Simulation summary

r2SCAN meta-GGA run on Ru6Ti5Sc (Immm, No. 71), 99Ru Mössbauer spectrum finished: ⟨δ⟩ relative to Ru metal = 0.01 mm/s
r²SCAN+rVV10 shifted to the HSE06 gap run on SrGeTe3 (P2_1/c, No. 14) finished: n (E ∥ c, λ = 589 nm) = 3.04, refractive index for 589 nm light polarised parallel to the b-axis = 3.08, index of refraction for 589 nm light polarized perpendicular to the bc-plane = 3.18
r2SCAN meta-GGA run on Ru5Ta4Mg (P4/mmm, No. 123) finished: unscreened Drude plasma energy = 3.79 eV, minimum unscreened plasma energy over polarizations = 1.22 eV, lowest plasmon energy = 16.65 eV, solar absorptance at zero transmittance = 45 %, luminous transmittance of a 10 nm thick film = 17 %, hyperbolic window width = 0.22 eV
r2SCAN meta-GGA run on CrMgSr2N4 (Pmmn, No. 59) finished: mean atomic volume = 15.0 Å3/atom